Computed values

According to r²SCAN, interstitial H near the interface of HfO2 on In-terminated InP(001) (1.5 Å into the InP from interface 2, the lower cation-terminated (001) face of InP against HfO2, bonded to 1 P at charge +1, bonded to 1 P at charge -1) (remark: one site in one model; one charge is only metastable; the same calculation in HSE06 missed its lab check) has an energy of the +1/-1 transition level relative to the valence-band edge of InP of 1.43 eV. According to HISS, DB_In (back bonds to 2 P + 1 O) near the Al$_{2}$O$_{3}$/InP interface on the In-terminated (001) face of InP (bottom cation-terminated (001) InP/Al$_{2}$O$_{3}$ interface #2, site 0.3 Å into InP) (remark: one site in one model; one charge is only metastable; the same calculation in HSE06 failed its lab check on Si and SiC) has an energy of the 0/-1 transition level relative to the valence-band edge of InP of 1.92 eV.